{"formula": "N2 Ru1 Sr2", "sg": "I4/mmm", "xc": "PBEsol", "Hill-averaged shear modulus GH [GPa]": 35.68, "Hill-averaged Young's modulus [GPa]": 92.12, "C11 [GPa]": 96.90, "C12 [GPa]": 60.85, "C13 [GPa]": 43.85, "C33 [GPa]": 183.2}
{"formula": "N1 Nb1 Si1 W1", "sg": "Pmm2", "xc": "PBEsol", "cell volume per atom [A^3/atom]": 13.0}
{"formula": "Hf1 Mo1 Pt1 Ti1", "sg": "I4/mmm", "xc": "HSE06", "cell volume per atom [A^3/atom]": 16.8}
{"formula": "Ge1 In2 Mg1 N4", "sg": "I-42m", "case": "-1% biaxial strain in the (100) plane", "xc": "r²SCAN", "softest optical mode frequency at q = 0 (negative if unstable) [1/cm]": 143.3}
{"formula": "Ag1 Pd1 Zr1", "sg": "P4/nmm", "xc": "EAM (force field)", "C11 [GPa]": 111.8, "C12 [GPa]": 116.4, "C13 [GPa]": 109.1, "C33 [GPa]": 130.1, "C44 [GPa]": 55.26}
{"formula": "GaBP2", "sg": "R3m", "case": "+1% biaxial strain in the (10-10) plane", "xc": "LDA", "strain energy [meV/atom]": 2.552, "mean in-plane normal stress in the tension-positive convention [GPa]": 2.710}
{"formula": "Hf1 O1 Ti2", "sg": "Cmmm", "xc": "r²SCAN", "remark": "without LO-TO splitting", "highest optical phonon frequency at Γ [1/cm]": 543}
{"formula": "BaGeF6", "sg": "R-3", "xc": "optPBE-vdW", "electron effective mass [m_0]": 0.70}
{"formula": "CsRhSe2", "sg": "P-3m1", "xc": "HSE06", "remark": "doubtful: it includes the strain energy of another functional's geometry", "formation energy from the elements [eV atom⁻¹]": -0.86}
{"formula": "Ba1 Ca1 Se4 Sr2", "sg": "P2/m", "xc": "PET-MAD-S 1.6+D3(BJ) (machine-learned potential)", "formation energy from the elements [eV atom⁻¹]": -2.38}
{"formula": "Ag1 Cu1 N2 O2 Si2", "sg": "Pm", "xc": "PBEsol", "remark": "without LO-TO splitting", "highest optical phonon frequency at Γ [1/cm]": 1133}
{"formula": "Au1 La2 Si3", "sg": "P-6m2", "xc": "LDA", "remark": "doubtful: it includes the strain energy of another functional's geometry", "formation energy from the elements [eV atom⁻¹]": -0.80}
{"formula": "Br1 I1 In2 Te2", "sg": "Cm", "xc": "HSE06+D3", "mean radius of the first coordination shell around the indium site [Å]": 2.738}
{"formula": "Ca3 N3 P1", "sg": "P4/mmm", "case": "on the lattice of Ca3BN3", "xc": "HSE06", "remark": "without LO-TO splitting", "highest optical phonon frequency at Γ [1/cm]": 1187}
{"formula": "Ba1 Co1 P2 Pt1", "sg": "I-4m2", "xc": "HSE06", "remark": "without LO-TO splitting", "highest optical phonon frequency at Γ [1/cm]": 316}
{"formula": "Ac1 Cs2 La1 S1 Se3", "sg": "Pm", "xc": "PBEsol", "cell volume per atom [A^3/atom]": 35.3}
{"formula": "Bi2 In4 P1 Sb1", "sg": "P-4m2", "xc": "PBEsol", "remark": "without LO-TO splitting", "highest optical phonon frequency at Γ [1/cm]": 256}
{"formula": "Ag4 Ba1 In4 Sr3", "sg": "Pm", "xc": "PET-OMat-S (machine-learned potential)", "formation energy from the elements [eV atom⁻¹]": -0.38}
{"formula": "wurtzite H4NF", "case": "at 6 GPa", "xc": "PBEsol", "softest optical mode frequency at q = 0 (negative if unstable) [1/cm]": -63.95}
{"formula": "In2 Ir1", "sg": "Fm-3m", "xc": "LDA", "softest optical mode frequency at q = 0 (negative if unstable) [1/cm]": 152.9}
{"formula": "Mg3ZnSe4", "sg": "R-3m", "case": "at 10 GPa", "xc": "mBEEF", "computed min. direct gap [eV]": 2.086}
{"formula": "Ge4 Si1 Sn3", "sg": "Amm2", "case": "+1% biaxial strain in the (100) plane, other dimensions held", "xc": "PBEsol", "softest optical mode frequency at q = 0 (negative if unstable) [1/cm]": 41.17}
{"formula": "In1 O4 V1", "sg": "F-43m", "case": "on the lattice of InTaO4", "xc": "r²SCAN", "softest optical mode frequency at q = 0 (negative if unstable) [1/cm]": 143.4}
{"formula": "Al4 As6 In3 Sb1", "sg": "Cm", "xc": "HSE06", "cell volume per atom [A^3/atom]": 25.9}